[GGA-PBEsol] ordered Mg0.75Hg0.25S (space group P-43m, no. 215), under biaxial strain of +3% in the (110) plane: average volume per atom = 24 Å3/atom
[GGA-PBEsol] MgLiCuSnSe4 (space group I-4): electron effective mass m* = 0.11 m_e